First-principles data

Within r2SCAN, WNi4 (I4/m) is found to have a magnetization M of 0.00 μ_B/atom.

Within r2SCAN, VMoC2 (No. 194) is found to have a magnetization M of 0.00 μ_B/atom.

3R-ZrCl2 was studied in vdW-DF-cx, where its magnetization M equals 0.00 μ_B/atom.

As3PS6 (P1) was studied in r2SCAN+D4, where its magnetization M equals 0.00 μ_B/atom.

Within r2SCAN, Tb2Ir3In (No. 166) (remark: 4f moments left out) is found to have a magnetization M of 0.00 μ_B/atom.

alpha-ZnCl2 was studied in r2SCAN+rVV10, where its magnetization M equals 0.00 μ_B/atom.

Within HSE06, Rb2HfF6 (P-3m1) is found to have a magnetization M of 0.00 μ_B/atom.

Within HSE06, CaAlGeH (No. 156) is found to have a magnetization M of 0.00 μ_B/atom.

Within r2SCAN+rVV10, ZrTi2O6 (P-31m) is found to have a magnetization M of 0.00 μ_B/atom.

Within r2SCAN, ScRhZnSn (F-43m) is found to have a magnetization M of 0.00 μ_B/atom.

NaLaGeS4 (No. 4) was studied in r2SCAN, where its magnetization M equals 0.00 μ_B/atom.

Li2PtH4 (No. 123) was studied in r2SCAN+rVV10, where its magnetization M equals 0.00 μ_B/atom.